Calculated properties

According to r2SCAN, Al3NbO7 (Cmcm) (remark: doubtful) has a conduction-band effective mass of 1.46 m0.
At the GW (G0W0 from HSE06) level, Ba2LaTaO6 (C2/m) (-2% biaxial strain in the (001) plane) shows a calculated band-gap energy of 5.43 eV.
At the r2SCAN level, zinc selenide (uniaxially strained by +2.25% along [110], zero transverse strain) shows a strain-induced change in total energy of 3.928 meV/atom and a uniaxial stress σ (positive in tension) of 2.413 GPa.
At the r2SCAN level, Sc4PtIr3 (I4/mmm) shows a DOS near EF (about ±0.2 eV) of 0.334 states/eV per atom.